First-principles data

Sn3Se4 [R-3m], neutral Sn vacancy (site 1 of 2), 28-atom cell / r2SCAN meta-GGA / density of states within about 0.4 eV of the Fermi level 0.393 states/eV per atom